{"compound": "rutile ZnF₂(110) surface", "space_group": "P4₂/mnm, no. 136", "system": "film 10.2 angstroms in thickness", "measured": "bulk ZnF2 (P42/mnm): band gap 7.0 eV", "method": "PBE0@PBE", "computed minimum direct band gap [eV]": 6.420}